crystal  space group  case  theory  remark  result
triclinic K2FeCuC6N6  P-1  -  PBEsol  -  maximum local spin moment 0.611 Bohr magnetons
orthorhombic YPtAl  Pnma  -  PBEsol  -  average volume per atom 19.2 Å3/atom
tetragonal CsLiMnTe2  I-4m2  V_Mn^{0}, 45 atoms per supercell  r2SCAN  not the ground state  mean outward relaxation of the nearest neighbours around the defect 0.171 Å; largest displacement magnitude among host-lattice atoms 0.177 Å
rhombohedral Cd6HgSeTe6  R3m  Sb_Te (site 4 of 6), substituted fraction x = 1/18  HSE06  doubtful: a missing or small moment may come from starting with too little spin, or none  calculated largest spacing between adjacent energy levels near the Fermi level 0.605 eV; net spin magnetic moment per cell 0.000 Bohr magnetons; maximum local spin moment 0.000 Bohr magnetons
orthorhombic AuAg4Ga  Amm2  V_Ag^{0} (site 3 of 4), 36 atoms per supercell  r2SCAN  -  mean outward relaxation of the nearest neighbours around the defect -0.060 Å; largest displacement magnitude among host-lattice atoms 0.216 Å
rutile vanadium(IV) oxide  P42/mnm  Ru_V, 12.5% Ru substitution  HSE06  doubtful  net spin magnetic moment per cell 5 Bohr magnetons; maximum local spin moment 1.450 Bohr magnetons
trigonal YAgAl  P3m1  Mg_Ag, substituted fraction x = 1/18  PBEsol  -  mean density of states in a window of roughly ±0.4 eV centred on E_F 0.628 states/eV per atom
C54 titanium disilicide  Fddd  Fe_Ti, substituted fraction x = 1/12  HSE06  -  mean density of states in a window of roughly ±0.4 eV centred on E_F 0.246 states/eV per atom
MoSSe  Pnnm  sheet, 1 layer  r2SCAN+D3(BJ)  -  electron effective mass 0.46 m_e
hexagonal Sb2Te  P-3m1  I_Te (6-fold site), substituted fraction x = 1/12  HSEsol  -  mean density of states in a window of roughly ±0.4 eV centred on E_F 0.285 states/eV per atom
monoclinic ScInAlN3  P2/m  -  r2SCAN  -  unit-cell parameter a 5.427 Å; lattice parameter b 3.129 Å; c-axis lattice parameter 7.666 Å
SiSbTe3  R-3  -  vdW-DF2  doubtful: it includes the strain energy of another functional's geometry  formation enthalpy -0.01 eV atom⁻¹
hexagonal Ti5Ta  P-62m  -  EAM (force field)  doubtful: the cell is unstable against strain in DFT  compression modulus 109 GPa
purple plague (AuAl2)  Fm-3m  Cd substituting for Al, 1 in 16  vdW-DF2  -  mean density of states in a window of roughly ±0.4 eV centred on E_F 0.299 states/eV per atom
orthorhombic CsSrCO3F  Amm2  La_Sr, substituted fraction x = 1/4  PBEsol  doubtful: it relaxed to a cell whose proportions differ from the given one's by over 8%  net spin magnetic moment per cell 0.097 Bohr magnetons; maximum local spin moment 0.093 Bohr magnetons
tetragonal Zr2AgIn  I4/mmm  Zr_In^{0}, 32-atom supercell, referenced to the pure elements  r2SCAN  -  formation enthalpy 1.46 eV